First-principles data

| Compound | Symmetry | Case | Theory | Remark | Result |
|---|---|---|---|---|---|
| BN | F-43m | Fe_B | DD-RSH-CAM | - | minimum Fe–N interatomic distance in charge state +2 1.79 Å; displacement of Fe from the lattice site in charge state +2 0.01 Å; minimum Fe–N interatomic distance in charge state +1 1.72 Å; displacement of Fe from the lattice site in charge state +1 0.01 Å; minimum Fe–N interatomic distance in charge state 0 1.81 Å; displacement of Fe from the lattice site in charge state 0 0.00 Å |
| beta-Si3N4 | P6_3/m | Fe_i | DD-RSH-CAM | this charge state isn't settled | minimum Fe–N interatomic distance in charge state +2 2.38 Å; minimum Fe–N interatomic distance in charge state +1 2.44 Å; minimum Fe–N interatomic distance in charge state 0 2.55 Å; minimum Fe–N interatomic distance in charge state -1 2.64 Å; minimum Fe–N interatomic distance in charge state -3 2.14 Å |